Ba2S3 [I41md] by DFT-PBEsol → hole mass (harmonic mean over directions) 1.134 m_e
Cd6Se5Te [Cm, monoclinic], (100)-plane biaxial strain: +0.8% by DFT-PBEsol → hole mass (harmonic mean over directions) 0.196 m_e